{"formula": "O vacancy close to the o-Hf0.5Zr0.5O2(100)/a-Al2O3 heterointerface", "case": "1.3 Å from interface 1 in a-Al2O3, coordinated by 3 Al", "xc": "HISS", "remark": "one site in one model; a metastable level in HSE06; includes a wider rearrangement of the stack; not converged with the cell's size; a lower structure may be missing; the same calculation in HSE06 missed its lab check", "transition level above valence band of orthorhombic Hf0.5Zr0.5O2 (+2/+1) [eV]": 5.19}